First-principles data

Compound  Case  Theory  Remark  V_Ir formation energy [eV]  SIA formation energy of Ir [eV]
Ir self-diffusion along the Σ7 (321)[-111] symmetric tilt grain boundary in fcc Ir  -  r2SCAN  this method missed its lab check  1.47  2.45
Ir self-diffusion along the coincidence interface of Ir(111) with Ti(0001)  16:13 lattice match, 13.9° rotation, strains of 2.7% and 2.7% in Ti  RPBE  the same calculation in r2SCAN missed its lab check; an idealized interface; metastable, as the host can rebuild around the defect; the interface's composition is only metastable; a lower structure of the clean boundary exists  1.06  -0.07